DFT results

With r2SCAN+U, we obtain for LiPbMnCl6 (space group P-31c) a formation energy of -1.44 eV per atom.
Calculations on Sr2PdPt3 (space group R-3m, rhombohedral) with r²SCAN yield a formation energy of -0.88 eV per atom.
With r²SCAN, we obtain for Li14Cd2O9 (space group P-3, trigonal) a formation energy of -1.78 eV per atom.
Calculations on disilver chromate (space group Fd-3m, cubic) with r²SCAN yield a formation energy of -1.17 eV per atom. Experimentally, Ag2CrO4 (Pnma) has a formation enthalpy of -176.2 kcal/mol (298 K).
Calculations on LaSc2In3 (space group P4/mmm) with r²SCAN yield a formation energy of -0.56 eV per atom.
Calculations on thallous hexafluorophosphate (space group R-3m, rhombohedral) with r²SCAN yield a formation energy of -2.71 eV per atom.
Calculations on Sc6Hf2Zr (space group P-6m2, hexagonal) with r²SCAN yield a formation energy of 0.04 eV per atom.
With r²SCAN, we obtain for KNa2TlF6 (space group R3) a formation energy of -2.62 eV per atom.